DFT results

Calculations on the (0001) surface of Au (Fm-3m) (9.8 Å film) with TM yield a density of states within about 0.2 eV of the Fermi level of 0.304 states/eV per atom.

Calculations on the (110) facet of tetragonal WTiO4 (#109) (9.5 Å film) with DFT-r2SCAN yield a work function of 4.7 eV.

Calculations on the (11-20) facet of trigonal Au5In2Sb2 (#164) (6.1 Å film) with DFT-HSE06 (remark: doubtful: it includes the strain energy of another functional's geometry) yield a surface energy of 0.5 J/m².

With DFT-PBEsol, we obtain for the (100) facet of tetragonal LaNi2BiAs (#129) (4.4 Å film) (remark: doubtful: the cells may differ in a second way, such as a distortion that only some of them made, so their differences needn't come from the stated change) a work function of 4.1 eV.

With DFT (LDA), we obtain for the (11-20) facet of rhombohedral Zr4CuC2N (#166) (8.2 Å film) a work function of 3.4 eV.

Calculations on a (110) slab of ZrPd2In (about 9 Å thick) with DFT-PBEsol yield a work function of 4.0 eV.

With LAK, we obtain for the (001) surface of Mg3WO6 (P21/c) (11.3 Å film) a computed smallest direct gap of 3.766 eV.

With r2SCAN+D3(BJ), we obtain for a two-dimensional structure of monoclinic Ta2Mo3S10 (#8) (2 layers) a cleavage energy of 0.5 J/m².

Calculations on As substituting for Mg in antifluorite Mg2Ge (Fm-3m) (1 in 32) with DFT-PBEsol (remark: doubtful) yield a net spin moment of the cell of 0.205 μB and a largest spin moment on one atom of 0.033 μB.

Calculations on Sb substituting for Se (Sb_Se) (site 7 of 8) in trigonal HfZrSn2Se8 (#156) (1 in 32) with DFT-r2SCAN (remark: doubtful: it includes the strain energy of another functional's geometry) yield a substitution energy of 2.9 eV.

With DFT (LDA), we obtain for Ge substituting for As (site 1 of 3) in In2Ga3As3Sb2 (Cm) (1 in 9) (remark: doubtful: it includes the strain energy of another functional's geometry) a substitution energy of 0.7 eV.

With DFT (LDA), we obtain for a neutral O-site vacancy (V_O) (site 3 of 6) in orthorhombic ordered Hf0.75Zr0.25O2 (#25) (24-atom cell, from the pure elements) (remark: doubtful: it includes the strain energy of another functional's geometry) a formation energy of 6.8 eV.